formula, symmetry, system, functional, remark, calculated smallest direct gap [eV]
GeSi2O6, C222, "+3.6% biaxial strain in the (100) plane, other dimensions held", r²SCAN, -, 4.893
Cs₂FCl, R3̄m, "+2.4% (0001) biaxial strain, out-of-plane dimension fixed", HSE06@PBE, -, 6.234
ZnSiN₂ (zinc silicon nitride), P3m1, at p = 3 GPa, GW (G0W0@PBE), -, 1.681
Sn₂S₃Se, P3m1, under biaxial strain of -3% in the (112̄0) plane, PBE0@PBE, -, 2.350
Li₃LaBi₂, P3̄m1, -, revPBE, doubtful: the gap is so narrow that the bands may be crossed or inverted, 0.644
YSc2GaN4, Cm, at 8 GPa, GGA-PBEsol, -, 1.285
Bi₄Te₃Se₃, -, free-standing 2D crystal, PBE0@PBE, -, 2.362
Cu₂GaAlO₄, P2/m, using the Cu₂InAlO₄ cell parameters, HSE, -, 2.600
NaMgAs, P4/nmm, -, GW (G0W0@PBE), -, 1.865
cubic SZO, -, -, HSE, -, 5.192
CdMgGa₄O₈, F4̄3m, -, HSE06@PBE, -, 3.883
TaNbO₅, Pm, under biaxial strain of +2% in the (001) plane, HSE06@PBE, -, 3.907